wurtzite CoO(0001) with 5.7 bridging OH per nm² (a model of cobalt's native oxide) versus methylated amorphous SiO2 (a model of SiOCH), with 2.8 Si-CH3 and 1.4 OH per nm², initial uptake of bis(ethylcyclopentadienyl)ruthenium after the inhibitor acetylacetone (enol) (100 Pa; a layer with a one-molecule gap in each cell wherever it stays), P_prec = 10 Pa by transition-state theory on rev-vdW-DF2//r²SCAN+rVV10 (no better than guessing on published processes) (remark: this method missed its lab check on sticking probabilities; first steps on ideal surfaces, not a film's selectivity; one patch of a glass that a learned potential made; the limits are for a further step that takes 1 s or no time; the slab may have a lower form; this approach missed its lab check on selectivity; this method nearly closes the oxide's gap; uptake on SiOCH may be too high; uptake on oxidised Co is rough) -> lower-bound estimate of the decadic logarithm of the uptake-rate ratio of oxidised Co to SiOCH at 150 °C 5.4, upper limit of log10 of the uptake rate on oxidised Co over that on SiOCH at 150 °C 8.3